| compound | method | interfacial work of separation [J m-2] | shortest film–substrate distance [Å] | interface dipole potential step ΔV [eV] |
|---|---|---|---|---|
| In2O3(100) (Ia-3) covered by La2SiO5(100) (P2_1/c) | r²SCAN+rVV10 | 1.87 | 2.05 | -2.14 |